First-principles data

1. WCoGe in P-62m, (10-10) surface, 10.4 Å film: r²SCAN+rVV10 (remark: doubtful: the cells may differ in a second way, such as a distortion that only some of them made, so their differences needn't come from the stated change) E<sub>vac</sub> − E<sub>F</sub> 4.5 eV
2. monoclinic InTa<sub>4</sub>(100) in C2/m, 20.3 Å thin film: DFT (PBEsol) E<sub>vac</sub> − E<sub>F</sub> 4.4 eV
3. In3SbTe2 in Immm, (100) surface, 6.5 Å film: DFT-LDA E<sub>vac</sub> − E<sub>F</sub> 4.5 eV
4. tetragonal Mo<sub>3</sub>NbTa<sub>2</sub>(110) in P4/mmm, 6.8 Å thin film: DFT (PBEsol) E<sub>vac</sub> − E<sub>F</sub> 4.7 eV
5. tantalum ditelluride (TaTe<sub>2</sub>), bismuth incorporated on the tantalum sublattice in a sheet, substituted fraction x = 1/12: DFT (PBEsol) E<sub>vac</sub> − E<sub>F</sub> 5.0 eV
6. orthorhombic Ni<sub>2</sub>MgH<sub>3</sub>(110) in Cmce, 4.0 Å thin film: DFT (PBEsol) E<sub>vac</sub> − E<sub>F</sub> 3.5 eV
7. AlB2-type uranium diboride(10-11), 11.0 Å thin film: HSE06 hybrid DFT E<sub>vac</sub> − E<sub>F</sub> 3.2 eV; vs measured: UB2 (P6/mmm): work function 3.3 eV (extrapolated to 0 K from linear high-temperature dependence)
8. hexagonal GaPt<sub>2</sub>Mg<sub>4</sub>Ge(11-20) in P-6m2, 8.7 Å thin film: HSE06 hybrid DFT E<sub>vac</sub> − E<sub>F</sub> 4.2 eV
9. orthorhombic InRh<sub>3</sub>(100) in Pmmn, 4.5 Å thin film: rMS-RPBEl E<sub>vac</sub> − E<sub>F</sub> 4.5 eV
10. tetragonal ZnNbSc<sub>2</sub>(110) in P4/mmm, 6.5 Å thin film: HSE06 hybrid DFT E<sub>vac</sub> − E<sub>F</sub> 3.5 eV
11. Ti3NbRu4 in P4/mmm, (110) surface, 6.5 Å film: r²SCAN+rVV10 E<sub>vac</sub> − E<sub>F</sub> 4.7 eV
12. tetragonal CoIr<sub>2</sub>Mn(100) in I-4m2, 3.6 Å thin film: DFT (PBEsol) E<sub>vac</sub> − E<sub>F</sub> 4.8 eV
13. orthorhombic PtIr<sub>5</sub>Sc<sub>6</sub>(010) in Cmmm, 6.6 Å thin film: mBEEF E<sub>vac</sub> − E<sub>F</sub> 4.3 eV
14. cubic ZnCoRhTi(110) in F-43m, 6.2 Å thin film: DFT (PBEsol) E<sub>vac</sub> − E<sub>F</sub> 4.6 eV
15. tetragonal InPtMg<sub>2</sub>Sr(100) in I4mm, 13.1 Å thin film: DFT (PBEsol) E<sub>vac</sub> − E<sub>F</sub> 3.4 eV
16. RhPt2Ni2Al5 in P4/mmm, (110) surface, 4.2 Å film: SOGGA E<sub>vac</sub> − E<sub>F</sub> 4.9 eV
17. CrMo, (110)-cut slab, with a thickness of about 10 Å: r2SCAN meta-GGA E<sub>vac</sub> − E<sub>F</sub> 4.7 eV
18. HfZrAsP in P-3m1, (11-20) surface, 7.4 Å film: HSE06 hybrid DFT E<sub>vac</sub> − E<sub>F</sub> 4.0 eV
19. orthorhombic CuNiYLa(010) in Amm2, 5.6 Å thin film: r2SCAN meta-GGA E<sub>vac</sub> − E<sub>F</sub> 3.3 eV
20. monoclinic W<sub>2</sub>Sc<sub>2</sub>C<sub>3</sub>(110) in C2/m, 9.1 Å thin film: DFT (PBEsol) E<sub>vac</sub> − E<sub>F</sub> 2.9 eV
21. monoclinic Nb<sub>2</sub>Te<sub>3</sub>(100) in C2/m, 18.6 Å thin film: DFT-LDA E<sub>vac</sub> − E<sub>F</sub> 4.8 eV
22. trigonal Au<sub>6</sub>Ca<sub>2</sub>Sb(10-10) in P-3m1, 5.5 Å thin film: HSE06 hybrid DFT E<sub>vac</sub> − E<sub>F</sub> 3.9 eV
23. orthorhombic AlCuNi(001) in Cmcm, 9.5 Å thin film: r2SCAN meta-GGA E<sub>vac</sub> − E<sub>F</sub> 4.8 eV
24. tetragonal scandium monotelluride (ScTe) in P4/nmm, (110) facet, 14.1 Å thin film: DFT (PBEsol) E<sub>vac</sub> − E<sub>F</sub> 3.5 eV
25. AgCu5Zn4 in P4/mmm, (101) surface, 8.6 Å film: HSE12s E<sub>vac</sub> − E<sub>F</sub> 4.0 eV
26. rhombohedral Bi<sub>3</sub>Te<sub>4</sub> in R-3m, free-standing 2D crystal, thickness 1 layer: HSE06+D3(BJ) E<sub>vac</sub> − E<sub>F</sub> 4.3 eV
27. tetragonal Pt<sub>2</sub>TiMgSr(100) in I-4m2, 4.3 Å thin film: HSE06 hybrid DFT E<sub>vac</sub> − E<sub>F</sub> 3.1 eV
28. La8AgSn2 in C2/m, (100) surface, 9.4 Å film: HSE06 hybrid DFT E<sub>vac</sub> − E<sub>F</sub> 3.1 eV
29. Ti2Pt3Zn2 in R-3m, (0001) surface, 6.6 Å film: HSE06 hybrid DFT E<sub>vac</sub> − E<sub>F</sub> 4.4 eV
30. trigonal Ga<sub>2</sub>ZnY<sub>3</sub>(10-10) in P-3m1, 8.6 Å thin film: DFT (PBEsol) E<sub>vac</sub> − E<sub>F</sub> 3.4 eV
31. hexagonal CuNiMo(11-20) in P-6m2, 8.2 Å thin film: r2SCAN meta-GGA E<sub>vac</sub> − E<sub>F</sub> 4.9 eV
32. BiSbSeTe<sub>2</sub>, tin incorporated on the antimony sublattice in a sheet, substituted fraction x = 1/7: DFT-LDA E<sub>vac</sub> − E<sub>F</sub> 5.1 eV